With DD-PBE0 on HSE06 geometries, we obtain for the N-Al pair (Nᵢ–Al_Ga) in GaN (charge +1, spin 1, about Cs symmetry, nucleus: Ga with 4 N at 1.90 to 1.98 Å, 2.68 Å from the atom with the most spin) a quadrupole coupling eQVzz/h of ⁶⁹Ga of 47.0 MHz and a net spin on the atom (in its Voronoi cell) of 0.033 electrons.

With DFT-HSE06, we obtain for the H-vacancy pair (Hᵢ–V_In) in InGaZnO₄ (space group P2/m) (Ga and Zn ordered in rows, charge -1, spin 1/2, on the In site with 6 O at a mean 2.19 Å, about Cs symmetry, nucleus: Ga with 5 O at 1.87 to 2.17 Å, 4.8 Å from the atom with the most spin, mean of 2 alike) a quadrupole coupling eQVzz/h of ⁶⁹Ga of 8.68 MHz, a field-gradient asymmetry η of 0.71 and a net spin on the atom (in its Voronoi cell) of 0.000 electrons.

With r2SCAN on HSE06 geometries, we obtain for interstitial N in beta-Ga2O3 (space group C2/m) (charge +2, spin 1/2, about C1 symmetry, nucleus: Ga with 4 O at 1.83 to 1.89 Å, 2.86 Å from the atom with the most spin) a quadrupole coupling eQVzz/h of ⁶⁹Ga of 14.2 MHz and a net spin on the atom (in its Voronoi cell) of 0.002 electrons.